Formula  Space group  Case  Method  Remark  Result
MgGe3Zn2O6  P3m1, trigonal  lattice fixed to that of MgSn3Zn2O6  HSE06  -  calculated bandgap energy 2.17 eV
InAlAsBi  Pmm2, orthorhombic  -  PBEsol  without LO-TO splitting  highest-frequency Γ mode without LO–TO splitting 308 1/cm